formula, space group, system, method, remark, E_form [eV]
Hf2Ge, I4/mcm, "V_Ge^0 defect, (001) biaxial strain ε = -2%, 24-atom cell, Ge-rich limit", LDA, doubtful: it includes the strain energy of another functional's geometry, 3.59
ordered Si0.5Ge0.5, P1, "Ge_Si^0 defect (site 1 of 5), supercell size: 30 atoms, chemical potential limit: Ge-rich", LAK, doubtful: it includes the strain energy of another functional's geometry, 0.20